Simulation summary

[HSE06 with spin–orbit coupling] Sr2GaGeN [P21/m], electrons: highest power factor over relaxation time (300 K) = 11 ×10¹⁰ W/(m K² s), highest power factor over relaxation time (600 K) = 26 ×10¹⁰ W/(m K² s), highest power factor over relaxation time (900 K) = 40 ×10¹⁰ W/(m K² s)
[DFT-r2SCAN] monoclinic HO7P2Tl [P2_1/c, #14]: vibrational free energy (50 K) = 110 meV/atom, vibrational free energy (100 K) = 108 meV/atom, vibrational free energy (200 K) = 98 meV/atom, vibrational free energy (298 K) = 82 meV/atom, vibrational free energy (600 K) = 5 meV/atom, vibrational free energy (1000 K) = -147 meV/atom